Computed values

## Ru(CH2C(CH)CH2) adsorbed on Ru(0001) precovered with 11.8 O per nm², 1.02 nm² cell
rev-vdW-DF2 results
shortest bond between an Ru atom of the adsorbate and an Ru atom of the surface: 2.57 Å
shortest C–Ru bond length between adsorbate and surface: 2.06 Å
d_max(Ru-C) within the adsorbate: 2.18 Å
largest C-C bond length inside the adsorbate: 1.47 Å